According to r2SCAN, SnGeTe2 (R-3m) has a lattice constant a of 4.360 Å, a lattice constant c of 21.45 Å, a density of 6.300 g/cm³ and a mean distance to the nearest neighbour of 3.053 Å.
At the PET-MAD-S 1.6+D3(BJ) (machine-learned potential) level, ordered In$_{0.5}$Ga$_{1.5}$O$_3$ (R3) (-0.75% [0001] uniaxial strain) shows an energy relative to the unstrained cell of 0.471 meV/atom and a uniaxial stress, positive in tension of -1.962 GPa.
At the PET-MAD-S 1.6 (machine-learned potential) level, K2TaNbO6 (Pm) shows a lowest optical phonon at the zone centre (negative if imaginary) of -104.1 cm⁻¹.
According to r2SCAN, In$_6$SbAs$_5$ (P3m1) (-3% [0001] uniaxial strain) has a volume of 29.2 Å³/atom.
At the MACE-MPA-0 (machine-learned potential) level, Ga3AlAs4 (Cm) (-1% biaxial strain in the (001) plane) shows a volume of 23.3 Å³/atom.
At the PBEsol level, MgSiO$_3$ (R3c) (-0.8% [1$\bar{1}$00] uniaxial strain) shows a lowest optical phonon at the zone centre (negative if imaginary) of 270.9 cm⁻¹.
At the PBE+D3(BJ) level, ordered GaSb$_{0.5}$As$_{0.5}$ (P3m1) shows a lowest optical phonon at the zone centre (negative if imaginary) of 40.44 cm⁻¹.
At the PBE+U level, magnesium gadolinium arsenide (Mg$_2$Gd$_5$As$_6$) (Pbam) shows a formation energy of -1.13 eV/atom.
At the SCAN level, zinc-blende AlAs (F$\bar{4}$3m) (-2.4% [001] uniaxial strain) shows a calculated smallest direct gap of 2.484 eV. Experiment gives unstrained AlAs (zincblende, F-43m) a smallest direct gap of 2.95 eV (300 K).
At the LDA level, hafnium tungsten oxide (HfWO$_4$) (Pmn2$_1$) (ε$_{biax}$ = +1.2% in the (001) plane) shows a density of states within about 0.4 eV of the Fermi level of 0.387 states/eV per atom.
According to PET-MAD-S 1.6 (machine-learned potential), tungsten titanium oxide (WTiO$_4$) (Cmmm) (remark: without LO-TO splitting) has a highest zone-center phonon of 693 cm-1.
According to PBEsol, NiAs-type MoN (remark: without LO-TO splitting) has a highest zone-center phonon of 636 cm-1.